DFT results

When crystalline Y on amorphous HfO2 is calculated with r2SCAN with HSE06 band edges (remark: a learned potential made the glass; doubtful), the Schottky barrier height for holes is 4.582 eV.
When the crystalline Zr$_3$TaN$_4$/a-Al$_2$O$_3$ interface, with 4.5 O/nm² at the interface is calculated with r2SCAN with HSE06 band edges (remark: a learned potential made the glass; doubtful), the Schottky barrier height for holes is 3.746 eV.
We ran r2SCAN with hybrid band edges on the a-Si$_{0.6}$Ba$_{0.4}$O$_{1.6}$/GaN heterojunction (remark: a learned potential made the glass) and found that its valence-band offset ΔE$_v$ (hole barrier) is 1.677 eV.
When the Sb$_3$Zr/a-HfO$_2$ interface is calculated with r2SCAN with HSE06 band edges (remark: a learned potential made the glass; doubtful), the Schottky barrier height for holes is 3.589 eV.
When the crystalline CuW/a-ZrO$_2$ interface, with 2 O/nm² at the interface is calculated with r2SCAN with HSE06 band edges (remark: a learned potential made the glass; doubtful), the Schottky barrier height for holes is 3.775 eV.
When the AlCr/a-HfO$_2$ interface is calculated with r2SCAN with HSE06 band edges (remark: a learned potential made the glass; doubtful), the Schottky barrier height for holes is 4.53 eV.
When Bi$_2$Se$_3$ monolayer/TiC (100) is calculated with r2SCAN+rVV10 with HSE06 band edges (remark: this method failed a lab check: a barrier's change between two contacts, against spectra), the Schottky barrier height for holes is 1.635 eV.
When the a-Sc$_{0.8}$B$_{0.2}$O$_{1.5}$/GaN heterojunction is calculated with r2SCAN with hybrid band edges (remark: a learned potential made the glass), the valence-band offset ΔE$_v$ (hole barrier) is 1.182 eV.
When the V$_3$Ba/a-SiO$_2$ interface is calculated with r2SCAN with HSE06 band edges (remark: a learned potential made the glass; doubtful), the Schottky barrier height for holes is 6.543 eV.
We ran r2SCAN with HSE06 band edges on the crystalline MoTi/a-ZrO$_2$ interface, with 7 O/nm² at the interface (remark: a learned potential made the glass; doubtful) and found that its Schottky barrier height for holes is 4.14 eV.
We ran r2SCAN with hybrid band edges on the a-B$_{0.9}$Pr$_{0.1}$O$_{1.5}$/GaN heterojunction (remark: a learned potential made the glass; 4f levels left out) and found that its valence-band offset ΔE$_v$ (hole barrier) is 1.628 eV.
When crystalline MoRe on amorphous HfO2 with 2 O/nm² between them is calculated with r2SCAN with HSE06 band edges (remark: a learned potential made the glass; doubtful), the Schottky barrier height for holes is 3.587 eV.